Calculated properties

Task: estimate the harmonic transition-state theory on RPBE//rev-vdW-DF2 result for MoO₂Cl₂* → MoO₂Cl* + Cl* on O-precovered, Si-terminated tetragonal MoSi₂(112) (7.3 O/nm²) (A = 1.24 nm²) (remark: the surface itself rearranges; an adsorbed state may be short-lived; it may split as it lands; the layer has a lower arrangement that the search missed; may include a further rebuilding of the surface; may be too fast, as any rise to the separated fragments isn't counted).
Answer: log10 of the forward rate constant in s⁻¹ (200 °C) 11.0, log10 of the forward rate constant in s⁻¹ (300 °C) 11.3 and log10 of the forward rate constant in s⁻¹ (400 °C) 11.5

Q: What does rev-vdW-DF2 give for SiCl₂F₂ adsorbed on C54-TiSi₂(111) with Si termination?
A: The F-Si bond length within the adsorbate is 1.58 Å and the Si-Cl bond length within the adsorbate is 2.02 Å.

Task: estimate the PBE0-D3(BJ)/SMD//B3LYP-D4 result for the aqueous cleavage of the Si-N bond of Si(NH2)-NH at a corner of the cage Si4(NH)6, whose other corners bear H (a cluster model of silicon nitride) by water (3 further explicit waters, in pure water, an alternative to the lowest path found, direct path with no adduct) (remark: this method missed its lab check; ωB97M-V's Si-N barriers are far below those from measured etch rates).
Answer: Gibbs energy barrier at 25 °C (largest rise from the reactants or any minimum reached first) 83.0 kJ/mol

Task: estimate the PBE0-D3(BJ)//ωB97X-D3(BJ) result for the gas-phase dissociation TeHPh → TeH + Ph (remark: not checked against measurements).
Answer: bond dissociation energy at 0 K 2.63 eV